Calculated properties

aqueous wet-etch step in which water, with help from NH3, breaks the Si-O bond of the low-k OSG model Si(CH3)2(OH)-OSi(OH)3, extra explicit waters: 3, etchant: 1 M, mechanism: associative | ωB97M-V/SMD//B3LYP-D4 (remark: this method missed its lab check) | ΔG of the reactant complex vs. separated reactants (25 °C): 10.0 kJ mol⁻¹ | Gibbs free energy of the intermediate (adduct) relative to the separated reactants at 25 °C: 72.2 kJ mol⁻¹ | ΔG of TS2 vs. separated reactants (Si–O cleavage, 25 °C): 87.6 kJ mol⁻¹ | ΔG(separated reactants → product complex) at 25 °C: 31.1 kJ mol⁻¹
Cr at the Mo(110)/bcc Ta(110) coincidence interface, one solute atom per 0.63 nm², with Ta strained 1.1% and 1.1% to fit a 9:8 surface-cell match at 19.5° rotation | r²SCAN (remark: not checked against measurements; an idealized interface, with no sites tried inside the Ta; an atom of the conductor has entered the other material) | solute energy on the Ta cleavage surface minus that on a substitutional site in bulk Mo (negative means segregation): -1.22 eV
Al0.75Sc0.25N, layered hexagonal, buckling suppressed by constraint, Zr dopant on 6.25% and compensating V_cation on 2.08% of cation sites, in-plane cell vectors of the wurtzite phase's (0001) plane scaled by 0% biaxial strain, one special quasi-random Al32Sc12Zr3N48 cell | HSE06 on r²SCAN+rVV10 geometries (remark: not checked against measurements) | total energy relative to the wurtzite-structure film: 196.9 meV per formula unit
germanium, complex of S on a lattice site and O in an interstitial position, minimum-energy configuration at every charge state | DD-r²SCAN | ε(+2/+1) − E_v: 0.11 eV | pressure coefficient of the (+2/+1) transition level relative to the valence band maximum: 9 meV/GPa | pressure derivative of the (+2/+1) level depth below the conduction-band minimum: 39 meV/GPa